Calculated properties

tetragonal YSc₂GaN₄ (I4/mmm, no. 139) was studied in DFT-LDA, where its average electron effective mass equals 0.29 m₀.